1. CdTe (cadmium telluride) (No. 194): LDA+SOC near-Fermi-level density of states (DOS, window half-width ≈ 0.2 eV) 0.246 states/eV per atom, Fermi-surface average of v_F 4.979 10⁵ m/s
2. Hf-Zn-Al compound HfZnAl2 (No. 123): r2SCAN near-Fermi-level density of states (DOS, window half-width ≈ 0.2 eV) 0.235 states/eV per atom, Fermi-surface average of v_F 8.773 10⁵ m/s, Drude ħω_p (rms average over x, y and z) 5.904 eV, ω_p (basal plane) 5.777 eV, ħω_p,c 6.151 eV, product of resistivity and electron mean free path, averaged over directions 14.33 10⁻¹⁶ Ω m²
3. Ti2HfVGe2 (titanium hafnium vanadium germanide) (No. 115): TPSS near-Fermi-level density of states (DOS, window half-width ≈ 0.2 eV) 0.846 states/eV per atom
4. Sc4In2N (scandium indium nitride) (No. 139): PBEsol near-Fermi-level density of states (DOS, window half-width ≈ 0.2 eV) 0.703 states/eV per atom, C11 161.3 GPa, C12 43.68 GPa, C13 45.08 GPa, C33 141.9 GPa, C44 -3.82 GPa
5. Sc2SeTe (No. 194): r2SCAN-L near-Fermi-level density of states (DOS, window half-width ≈ 0.2 eV) 0.650 states/eV per atom
6. RbTaF3 (rubidium tantalum fluoride) (No. 221): LDA near-Fermi-level density of states (DOS, window half-width ≈ 0.2 eV) 1.108 states/eV per atom
7. Zr4N2SbS (No. 187): PBEsol (remark: doubtful: the average over energy may be far from the value at the Fermi level itself, and can even change the other way) near-Fermi-level density of states (DOS, window half-width ≈ 0.2 eV) 0.404 states/eV per atom
8. Y2Cu2Te (yttrium copper telluride) (No. 187): r2SCAN near-Fermi-level density of states (DOS, window half-width ≈ 0.2 eV) 0.602 states/eV per atom
9. Co-In compound CoIn4 (No. 221): LDA near-Fermi-level density of states (DOS, window half-width ≈ 0.2 eV) 0.465 states/eV per atom
10. V-W compound VW2 (No. 139), +4.5% shear, axes [001] and [110]: PBEsol near-Fermi-level density of states (DOS, window half-width ≈ 0.2 eV) 0.454 states/eV per atom, Fermi-surface average of v_F 6.866 10⁵ m/s, E_strain 9.663 meV/atom, shear stress τ 4.565 GPa
11. Y-Al compound YAl2 (No. 191), +2% biaxial (0001) strain at constant perpendicular cell length: LDA near-Fermi-level density of states (DOS, window half-width ≈ 0.2 eV) 0.413 states/eV per atom, Fermi-surface average of v_F 5.654 10⁵ m/s, average in-plane stress (tensile positive) 4.077 GPa
12. Sb4SSe5 (No. 12): PBEsol near-Fermi-level density of states (DOS, window half-width ≈ 0.2 eV) 0.154 states/eV per atom
13. MnO (P63mc): PBEsol+U+SOC (remark: not the ground state) near-Fermi-level density of states (DOS, window half-width ≈ 0.2 eV) 0.041 states/eV per atom, largest local spin magnetic moment μ_spin 4.586 μB, highest atom-resolved orbital moment m_L in absolute value 0.001 μB [expt.: MnO (Fm-3m): ordered moment 5 μB (for Mn, neutron diffraction)]
14. Hf3NbN4 (hafnium niobium nitride) (No. 139): HSE06 near-Fermi-level density of states (DOS, window half-width ≈ 0.2 eV) 0.326 states/eV per atom
15. NbTiSi (niobium titanium silicide) (No. 139): r2SCAN near-Fermi-level density of states (DOS, window half-width ≈ 0.2 eV) 0.600 states/eV per atom
16. HfV2C (hafnium vanadium carbide) (No. 65), constrained to the HfTi2C lattice: LDA near-Fermi-level density of states (DOS, window half-width ≈ 0.2 eV) 1.120 states/eV per atom, Fermi-surface average of v_F 1.904 10⁵ m/s, largest local spin magnetic moment μ_spin 0.000 μB
17. Ca-Mg-Pt compound CaMg2Pt2 (No. 139), constrained to the CaMg2Au2 lattice: vdW-DF2 near-Fermi-level density of states (DOS, window half-width ≈ 0.2 eV) 0.372 states/eV per atom
18. Y-Zr-Al compound YZr2Al6 (No. 191): LDA near-Fermi-level density of states (DOS, window half-width ≈ 0.2 eV) 0.340 states/eV per atom
19. Au-Zn compound AuZn5 (No. 189), at 2.5 gigapascals: PBEsol near-Fermi-level density of states (DOS, window half-width ≈ 0.2 eV) 0.167 states/eV per atom
20. hexagonal diamond Sn, -1.5% biaxial (0001) strain at constant perpendicular cell length: WC near-Fermi-level density of states (DOS, window half-width ≈ 0.2 eV) 0.039 states/eV per atom, E_strain 5.489 meV/atom, average in-plane stress (tensile positive) -1.714 GPa
21. ScPt2Zn3 (P6/mmm), +1% biaxial strain in the (0001) plane: PBEsol near-Fermi-level density of states (DOS, window half-width ≈ 0.2 eV) 0.554 states/eV per atom, E_strain 2.445 meV/atom, average in-plane stress (tensile positive) 2.332 GPa
22. Nb-Ni compound Nb3Ni (No. 223), constrained to the Nb3Pt lattice: HSE06 near-Fermi-level density of states (DOS, window half-width ≈ 0.2 eV) 0.593 states/eV per atom, largest local spin magnetic moment μ_spin 0.000 μB
23. Y-Ru-Zn compound Y4RuZn3 (No. 123), constrained to the Y4RuCu3 lattice: WC near-Fermi-level density of states (DOS, window half-width ≈ 0.2 eV) 0.862 states/eV per atom
24. La-Zn-In-Ga compound LaZnInGa2 (No. 44), constrained to the LaAuInGa2 lattice: PBEsol+D3 near-Fermi-level density of states (DOS, window half-width ≈ 0.2 eV) 0.303 states/eV per atom
25. Ti-Pt-Ga compound TiPtGa (No. 194): HISS+SOC near-Fermi-level density of states (DOS, window half-width ≈ 0.2 eV) 0.371 states/eV per atom
26. Ga4Zn2InMgBa2 (No. 21), -1% (001) biaxial strain: PBEsol (remark: doubtful) near-Fermi-level density of states (DOS, window half-width ≈ 0.2 eV) 0.421 states/eV per atom
27. C40 TaSi2 (P6422): PBEsol+SOC near-Fermi-level density of states (DOS, window half-width ≈ 0.2 eV) 0.353 states/eV per atom
28. Cu2NbAs2 (P-3m1): WC near-Fermi-level density of states (DOS, window half-width ≈ 0.2 eV) 0.610 states/eV per atom
29. AgScZr2 (Pmm2): SCAN near-Fermi-level density of states (DOS, window half-width ≈ 0.2 eV) 1.184 states/eV per atom, Fermi-surface average of v_F 2.306 10⁵ m/s
30. Co2AlSi (cobalt aluminum silicide) (No. 225), +0.8% (110) biaxial strain: PBEsol near-Fermi-level density of states (DOS, window half-width ≈ 0.2 eV) 0.368 states/eV per atom, Fermi-surface average of v_F 4.858 10⁵ m/s, spin polarisation near the Fermi level 36.43 %, largest local spin magnetic moment μ_spin 0.600 μB, E_strain 1.717 meV/atom, average in-plane stress (tensile positive) 3.193 GPa
31. Ta-Mn-Rh compound Ta3MnRh4 (No. 139): r2SCAN+rVV10 near-Fermi-level density of states (DOS, window half-width ≈ 0.2 eV) 0.689 states/eV per atom, spin polarisation near the Fermi level -9.85 %, largest local spin magnetic moment μ_spin 3.707 μB
32. Ca-Zn-Sn compound CaZnSn (No. 186), at 1.5 gigapascals: HSE06 near-Fermi-level density of states (DOS, window half-width ≈ 0.2 eV) 0.075 states/eV per atom